Ba2SrBN3 (P4/mmm) by DFT (r2SCAN) -> bulk modulus 65 GPa
TlLuMnSe3 (Cmcm) by r2SCAN+rVV10 -> distance to the next valence band of its spin 0.10 eV
CaCu3Ga2Nb2O12 (Pn-3) by DFT (r2SCAN) -> net moment 0.0 μB/atom
K2CoH5 (P4/mmm) by DFT (r2SCAN) -> hole mass (along c) 8.0 m_e
Sr3Mg6In5 (Immm) by DFT (r2SCAN) -> elastic constant (C44) 29.3 GPa, elastic constant (C55) 22.9 GPa, elastic constant (C66) 35.4 GPa
RbCrF6 (R-3) by r2SCAN+U -> effective density of valence states at 300 K 1.1e+21 per cm³, distance to the next valence band of its spin 1.35 eV, distance to the valence top of the other spin 1.42 eV
Y6AuTe3Se2 (C2/m) by r2SCAN+rVV10 -> permittivity at 633 nm (ε1) 0.65, permittivity at 633 nm (ε2) 8.2
Hf4AuGaC2 (P-6m2) by DFT (r2SCAN) -> states at Fermi level with spin-orbit coupling 0.55 per eV per atom